Simulation summary

We ran ωB97X-D3(BJ) on gaseous NiH(CH3)(CO)3 (remark: a species has a lower, rearranged form) and found that its permanent electric dipole moment (μ) is 0.01 D.